[Boltzmann equation in r2SCAN+U] monoclinic Sr4Cu2O7 (space group P2_1/c): proportion of κ_lat due to intermode phonon tunnelling at 300 K (Boltzmann transport, r²SCAN+U) = 10.00 %, ratio of κph along the most conductive direction to that along the least conductive (300 K, Boltzmann equation, r²SCAN+U) = 1.34, lattice thermal conductivity along the least conductive direction at 300 K (BTE, r2SCAN+U) = 3.31 W m-1 K-1, mean relative phonon linewidth at 300 K (BTE, r2SCAN+U) = 2.90 %, r2SCAN+U BTE lattice thermal conductivity κ_lat at 300 K, averaged over x, y and z = 3.77 W m-1 K-1
[Boltzmann equation in r2SCAN+U] triclinic Ca2Co(SO3)3 (space group P-1): proportion of κ_lat due to intermode phonon tunnelling at 300 K (Boltzmann transport, r²SCAN+U) = 23.40 %, mode-averaged phonon linewidth normalized by frequency at 300 K in r2SCAN with a Hubbard U correction = 3.0 %
[Boltzmann equation in r2SCAN+U] hollandite-type manganese dioxide: proportion of κ_lat due to intermode phonon tunnelling at 300 K (Boltzmann transport, r²SCAN+U) = 0.37 %, mean relative phonon linewidth at 300 K (BTE, r2SCAN+U) = 0.43 %
[Boltzmann equation in r2SCAN+U] MnTi2O6 (space group C2/m): proportion of κ_lat due to intermode phonon tunnelling at 300 K (Boltzmann transport, r²SCAN+U) = 4.36 %, mean relative phonon linewidth at 300 K (BTE, r2SCAN+U) = 1.63 %
[Boltzmann equation in r2SCAN+U] orthorhombic ZnV3O8 (space group Iba2): proportion of κ_lat due to intermode phonon tunnelling at 300 K (Boltzmann transport, r²SCAN+U) = 32.96 %, mean relative phonon linewidth at 300 K (BTE, r2SCAN+U) = 2.79 %
[Boltzmann equation in r2SCAN+U] gamma-copper molybdate (space group P-1): proportion of κ_lat due to intermode phonon tunnelling at 300 K (Boltzmann transport, r²SCAN+U) = 19.54 %, mean relative phonon linewidth at 300 K (BTE, r2SCAN+U) = 2.81 %
[Boltzmann equation in r2SCAN+U] O3-sodium chromite: proportion of κ_lat due to intermode phonon tunnelling at 300 K (Boltzmann transport, r²SCAN+U) = 0.65 %, mean relative phonon linewidth at 300 K (BTE, r2SCAN+U) = 0.99 %
[Boltzmann equation in r2SCAN+U] orthorhombic sodium orthoniobate (Na3NbO4) (space group Pmn2_1): proportion of κ_lat due to intermode phonon tunnelling at 300 K (Boltzmann transport, r²SCAN+U) = 6.23 %, ratio of κph along the most conductive direction to that along the least conductive (300 K, Boltzmann equation, r²SCAN+U) = 1.46, lattice thermal conductivity along the least conductive direction at 300 K (BTE, r2SCAN+U) = 4.55 W m-1 K-1, mean relative phonon linewidth at 300 K (BTE, r2SCAN+U) = 2.26 %, r2SCAN+U direction-averaged lattice thermal conductivity κL at 300 K = 5.81 W m-1 K-1